Computed values

[r2SCAN+rVV10] Si(111) covered by 1 ML Cl (one per top Si atom), etch step Cl2(g) → Cl (held as an anion, near the surface but with no covalent bond to it) + Cl (on its neighbour Si and a further Si), with the surface's Si-Si parted (the first reaction of Cl2 near the Si-Si back bond of (*Si)3SiCl), periodic surface cell, 1.15 nm² in area: r‡(Cl-Cl), bond cleaved in the reaction = 2.14 angstrom, lower bound on the imaginary-mode wavenumber of the transition state = 115 cm-1